DFT results

Compound, Space group, System, Theory, Remark, Result
ScAl7N8, Cm, "Cr on Sc's site, an ordered alloy", HSE, this method missed its lab check on levels, zero-phonon transition energy for hole capture by the q = 0 defect 2.80 eV; relaxation energy for hole capture in charge state 0 0.85 eV; average vibrational quantum for hole capture by a center of charge 0 84 meV; Huang–Rhys factor (lower bound) for hole capture in the 0 charge state 10.2; classical activation energy for non-radiative capture of a hole by the defect with charge 0 1.11 eV; PL peak position for radiative hole capture by the 0 charge state 1.95 eV
3C-SiC, "F-43m, no. 216", Ca-for-C substitution (Ca_C), HSE, a less sure level, "zero-phonon energy for electron capture at a centre of charge +3 1.22 eV; reorganization energy for electron capture by the q = +3 defect 0.15 eV; ⟨ħω⟩ (e⁻ capture, initial q = +3) 85 meV; lower bound on the HR factor for electron capture at charge +3 1.8; classical electron capture barrier for charge state +3 1.92 eV; photoluminescence peak energy for radiative recombination of a conduction-band electron with the defect in charge state +3 1.07 eV"
B-Ta2O5, "C2/c, no. 15", Ag interstitial defect (Ag_i), r²SCAN with HSE06 band edges, a lower state may be missing, "zero-phonon energy for electron capture at a centre of charge +2 3.34 eV; reorganization energy for electron capture by the q = +2 defect 1.23 eV; ⟨ħω⟩ (e⁻ capture, initial q = +2) 53 meV; classical electron capture barrier for charge state +2 0.90 eV; FWHM at 300 K of the luminescence from electron capture by a centre of charge +2 0.69 eV"
rock-salt MgO, -, Co interstitial defect (Co_i), r²SCAN with HSE06 band edges, a lower state may be missing, "zero-phonon energy for electron capture at a centre of charge +2 3.94 eV; reorganization energy for electron capture by the q = +2 defect 1.63 eV; ⟨ħω⟩ (e⁻ capture, initial q = +2) 70 meV; lower bound on the HR factor for electron capture at charge +2 23.2; classical electron capture barrier for charge state +2 0.82 eV; FWHM at 300 K of the luminescence from electron capture by a centre of charge +2 0.85 eV"
tetragonal TiPbO3, -, W interstitial defect (W_i), r²SCAN with HSE06 band edges, a lower state may be missing; an unsure finite-size correction; the guest may have taken a host atom's site, zero-phonon transition energy for hole capture by the q = +5 defect 1.73 eV; relaxation energy for hole capture in charge state +5 0.88 eV; average vibrational quantum for hole capture by a center of charge +5 67 meV; Huang–Rhys factor (lower bound) for hole capture in the +5 charge state 13.1; classical activation energy for non-radiative capture of a hole by the defect with charge +5 0.21 eV; emission linewidth at 300 K for hole capture by the +5 charge state 0.62 eV
zircon (ZrSiO4), -, Ar interstitial defect (Ar_i), r²SCAN with HSE06 band edges, the carriers may be the host's own; a lower state may be missing; the guest may have taken a host atom's site, zero-phonon energy for electron capture at a centre of charge +2 4.48 eV; reorganization energy for electron capture by the q = +2 defect 3.54 eV
cubic BAs, "F-43m, no. 216", Ti interstitial defect (Ti_i), r²SCAN with HSE06 band edges, a lower state may be missing; a charge may not be stable, "zero-phonon energy for electron capture at a centre of charge +2 1.54 eV; reorganization energy for electron capture by the q = +2 defect 0.08 eV; ⟨ħω⟩ (e⁻ capture, initial q = +2) 57 meV; lower bound on the HR factor for electron capture at charge +2 1.3; classical electron capture barrier for charge state +2 7.10 eV; FWHM at 300 K of the luminescence from electron capture by a centre of charge +2 0.17 eV"
tetragonal TiBaO3, -, "P-for-O substitution (P_O), Wyckoff 1b site, 2-fold coordinated by Ti, mean neighbour distance 2.05 Å", r²SCAN with HSE06 band edges, the perfect host is probably unstable at 0 K; this method missed its lab check on levels, zero-phonon transition energy for hole capture by the q = -1 defect 2.24 eV; relaxation energy for hole capture in charge state -1 0.77 eV; average vibrational quantum for hole capture by a center of charge -1 62 meV; Huang–Rhys factor (lower bound) for hole capture in the -1 charge state 12.3; classical activation energy for non-radiative capture of a hole by the defect with charge -1 0.71 eV; emission linewidth at 300 K for hole capture by the -1 charge state 0.56 eV
zinc-blende GeSi, -, La-for-Si substitution (La_Si), r²SCAN with HSE06 band edges, not converged with the cell's size; a charge may not be stable; this method missed its lab check on levels, zero-phonon transition energy for hole capture by the q = -1 defect 0.60 eV
zinc-blende BP, -, Ta-for-B substitution (Ta_B), HSE, a charge may not be stable, zero-phonon energy for electron capture at a centre of charge +1 1.27 eV
GeAsSe, "Pnna, no. 52", B-for-Se substitution (B_Se), HSE, -, zero-phonon transition energy for hole capture by the q = -1 defect 1.30 eV; relaxation energy for hole capture in charge state -1 0.21 eV; average vibrational quantum for hole capture by a center of charge -1 23 meV; Huang–Rhys factor (lower bound) for hole capture in the -1 charge state 9.4; classical activation energy for non-radiative capture of a hole by the defect with charge -1 1.40 eV; PL peak position for radiative hole capture by the -1 charge state 1.09 eV
cubic TiSrO3, "Pm-3m, no. 221", Cr-for-Ti substitution (Cr_Ti), r²SCAN with HSE06 band edges, this method missed its lab check on levels, "zero-phonon energy for electron capture at a centre of charge 0 1.70 eV; reorganization energy for electron capture by the q = 0 defect 0.74 eV; ⟨ħω⟩ (e⁻ capture, initial q = 0) 83 meV; lower bound on the HR factor for electron capture at charge 0 8.9; classical electron capture barrier for charge state 0 0.31 eV; FWHM at 300 K of the luminescence from electron capture by a centre of charge 0 0.61 eV"
zinc-blende GaAs, "F-43m, no. 216", Cl-for-As substitution (Cl_As), r²SCAN with HSE06 band edges, -, zero-phonon transition energy for hole capture by the q = 0 defect 0.91 eV; relaxation energy for hole capture in charge state 0 0.92 eV; average vibrational quantum for hole capture by a center of charge 0 5 meV; Huang–Rhys factor (lower bound) for hole capture in the 0 charge state 169.1; classical activation energy for non-radiative capture of a hole by the defect with charge 0 0.00 eV
cubic CaF2, -, As-for-Ca substitution (As_Ca), r²SCAN with HSE06 band edges, -, zero-phonon transition energy for hole capture by the q = 0 defect 5.81 eV; relaxation energy for hole capture in charge state 0 2.37 eV; average vibrational quantum for hole capture by a center of charge 0 35 meV; Huang–Rhys factor (lower bound) for hole capture in the 0 charge state 67.3; classical activation energy for non-radiative capture of a hole by the defect with charge 0 1.24 eV; emission linewidth at 300 K for hole capture by the 0 charge state 0.88 eV
ZrHfO4, "P21, no. 4", "Cu-for-Hf substitution (Cu_Hf), alloy with ordered site occupancies", HSE, this method missed its lab check on levels, zero-phonon transition energy for hole capture by the q = -3 defect 3.99 eV; relaxation energy for hole capture in charge state -3 1.64 eV; average vibrational quantum for hole capture by a center of charge -3 48 meV; Huang–Rhys factor (lower bound) for hole capture in the -3 charge state 34.1; classical activation energy for non-radiative capture of a hole by the defect with charge -3 0.85 eV; PL peak position for radiative hole capture by the -3 charge state 2.35 eV
3C-GaP, -, Cr-for-Ga substitution (Cr_Ga), r²SCAN with HSE06 band edges, this method missed its lab check on levels, zero-phonon transition energy for hole capture by the q = -1 defect 1.21 eV; relaxation energy for hole capture in charge state -1 0.14 eV; average vibrational quantum for hole capture by a center of charge -1 30 meV; Huang–Rhys factor (lower bound) for hole capture in the -1 charge state 4.7; classical activation energy for non-radiative capture of a hole by the defect with charge -1 2.01 eV; emission linewidth at 300 K for hole capture by the -1 charge state 0.21 eV
ZnInGaO4, R3m, Ti on Zn's site, DD-RSH-CAM, this method missed its lab check on levels, zero-phonon transition energy for hole capture by the q = +1 defect 4.10 eV; relaxation energy for hole capture in charge state +1 1.36 eV; average vibrational quantum for hole capture by a center of charge +1 72 meV; Huang–Rhys factor (lower bound) for hole capture in the +1 charge state 18.9; classical activation energy for non-radiative capture of a hole by the defect with charge +1 1.37 eV; PL peak position for radiative hole capture by the +1 charge state 2.74 eV
MgAl2O4 spinel, Fd-3m, La on Al's site, DD-RSH-CAM, the carriers may be the host's own, "zero-phonon energy for electron capture at a centre of charge +1 7.37 eV; reorganization energy for electron capture by the q = +1 defect 1.34 eV; ⟨ħω⟩ (e⁻ capture, initial q = +1) 72 meV; lower bound on the HR factor for electron capture at charge +1 18.6; classical electron capture barrier for charge state +1 6.81 eV; photoluminescence peak energy for radiative recombination of a conduction-band electron with the defect in charge state +1 6.03 eV"
α-BeO, -, Ni-for-Be substitution (Ni_Be), DD-RSH-CAM, this method missed its lab check on levels, zero-phonon transition energy for hole capture by the q = -1 defect 8.23 eV; relaxation energy for hole capture in charge state -1 1.11 eV; average vibrational quantum for hole capture by a center of charge -1 112 meV; Huang–Rhys factor (lower bound) for hole capture in the -1 charge state 9.9; classical activation energy for non-radiative capture of a hole by the defect with charge -1 11.44 eV; PL peak position for radiative hole capture by the -1 charge state 7.12 eV
α-Si3N4, -, Cr interstitial defect (Cr_i), HSE, a lower state may be missing; this method missed its lab check on levels, "zero-phonon energy for electron capture at a centre of charge +2 4.11 eV; reorganization energy for electron capture by the q = +2 defect 1.08 eV; ⟨ħω⟩ (e⁻ capture, initial q = +2) 67 meV; lower bound on the HR factor for electron capture at charge +2 16.2; classical electron capture barrier for charge state +2 2.11 eV; photoluminescence peak energy for radiative recombination of a conduction-band electron with the defect in charge state +2 3.02 eV"
In3AlAs4, P-43m, "Ru on In's site, an ordered alloy", DD-RSH-CAM, a lower state may be missing, zero-phonon transition energy for hole capture by the q = 0 defect 0.54 eV; relaxation energy for hole capture in charge state 0 0.25 eV; average vibrational quantum for hole capture by a center of charge 0 23 meV; Huang–Rhys factor (lower bound) for hole capture in the 0 charge state 10.8; classical activation energy for non-radiative capture of a hole by the defect with charge 0 0.08 eV; PL peak position for radiative hole capture by the 0 charge state 0.29 eV
AlSb, "F-43m, no. 216", N-for-Sb substitution (N_Sb), DD-RSH-CAM, -, zero-phonon transition energy for hole capture by the q = -1 defect 1.26 eV
2H-MoS2, -, Li-for-Mo substitution (Li_Mo), r²SCAN+rVV10 with HSE06 band edges, a lower state may be missing, zero-phonon transition energy for hole capture by the q = -2 defect 0.95 eV; relaxation energy for hole capture in charge state -2 0.06 eV; emission linewidth at 300 K for hole capture by the -2 charge state 0.13 eV
2H-WSe2, "P63/mmc, no. 194", B-for-W substitution (B_W), HSE, not checked against measurements, "zero-phonon energy for electron capture at a centre of charge 0 0.95 eV; reorganization energy for electron capture by the q = 0 defect 0.11 eV; ⟨ħω⟩ (e⁻ capture, initial q = 0) 17 meV; lower bound on the HR factor for electron capture at charge 0 6.6; classical electron capture barrier for charge state 0 1.57 eV; photoluminescence peak energy for radiative recombination of a conduction-band electron with the defect in charge state 0 0.84 eV"
Zn2SnO4, P4122, Bi on Sn's site, HSE, a charge may not be stable; this method missed its lab check on levels, zero-phonon transition energy for hole capture by the q = 0 defect 2.51 eV; relaxation energy for hole capture in charge state 0 1.11 eV; average vibrational quantum for hole capture by a center of charge 0 62 meV; Huang–Rhys factor (lower bound) for hole capture in the 0 charge state 17.9; classical activation energy for non-radiative capture of a hole by the defect with charge 0 0.44 eV; PL peak position for radiative hole capture by the 0 charge state 1.40 eV
zinc-blende CdS, F-43m, W on Cd's site, r²SCAN with HSE06 band edges, an unsure finite-size correction; a charge may not be stable, "zero-phonon energy for electron capture at a centre of charge +3 1.76 eV; reorganization energy for electron capture by the q = +3 defect 0.39 eV; ⟨ħω⟩ (e⁻ capture, initial q = +3) 33 meV; lower bound on the HR factor for electron capture at charge +3 12.0; classical electron capture barrier for charge state +3 1.21 eV; FWHM at 300 K of the luminescence from electron capture by a centre of charge +3 0.36 eV"
WO3, "P21/c, no. 14", B interstitial defect (B_i), HSE, a lower state may be missing; a less sure level; not converged with the cell's size; this method missed its lab check on levels, zero-phonon transition energy for hole capture by the q = +2 defect 2.23 eV; relaxation energy for hole capture in charge state +2 0.56 eV; PL peak position for radiative hole capture by the +2 charge state 1.67 eV; emission linewidth at 300 K for hole capture by the +2 charge state 0.49 eV
Si2ON2, Cmc21, Ag on Si's site, DD-RSH-CAM, -, "zero-phonon energy for electron capture at a centre of charge -1 4.62 eV; reorganization energy for electron capture by the q = -1 defect 0.75 eV; ⟨ħω⟩ (e⁻ capture, initial q = -1) 106 meV; lower bound on the HR factor for electron capture at charge -1 7.1; classical electron capture barrier for charge state -1 5.00 eV; photoluminescence peak energy for radiative recombination of a conduction-band electron with the defect in charge state -1 3.87 eV"
ferroelectric orthorhombic ZrO2, -, Ag interstitial defect (Ag_i), r²SCAN with HSE06 band edges, a lower state may be missing; the carriers may be the host's own, zero-phonon transition energy for hole capture by the q = -1 defect 4.02 eV; relaxation energy for hole capture in charge state -1 0.86 eV; average vibrational quantum for hole capture by a center of charge -1 64 meV; Huang–Rhys factor (lower bound) for hole capture in the -1 charge state 13.5; classical activation energy for non-radiative capture of a hole by the defect with charge -1 2.92 eV; emission linewidth at 300 K for hole capture by the -1 charge state 0.60 eV
diamond-cubic Ge, "Fd-3m, no. 227", substitutional S dopant (S_Ge), HSE, an unsure finite-size correction; this method missed its lab check on levels, zero-phonon transition energy for hole capture by the q = 0 defect 0.51 eV; relaxation energy for hole capture in charge state 0 0.11 eV; average vibrational quantum for hole capture by a center of charge 0 24 meV; Huang–Rhys factor (lower bound) for hole capture in the 0 charge state 4.3; classical activation energy for non-radiative capture of a hole by the defect with charge 0 0.38 eV; PL peak position for radiative hole capture by the 0 charge state 0.40 eV
alpha-Al2O3, R-3c, interstitial Mn, DD-RSH-CAM, a lower state may be missing; this method missed its lab check on levels, zero-phonon transition energy for hole capture by the q = +1 defect 7.03 eV; relaxation energy for hole capture in charge state +1 1.57 eV; average vibrational quantum for hole capture by a center of charge +1 84 meV; Huang–Rhys factor (lower bound) for hole capture in the +1 charge state 18.7; classical activation energy for non-radiative capture of a hole by the defect with charge +1 4.74 eV; PL peak position for radiative hole capture by the +1 charge state 5.46 eV
α-GeTe, "R3m, no. 160", Zr-for-Ge substitution (Zr_Ge), HSE, not converged with the cell's size; a less sure level; a charge may not be stable; this method missed its lab check on levels, zero-phonon transition energy for hole capture by the q = +1 defect 0.44 eV; relaxation energy for hole capture in charge state +1 0.17 eV; PL peak position for radiative hole capture by the +1 charge state 0.27 eV; emission linewidth at 300 K for hole capture by the +1 charge state 0.22 eV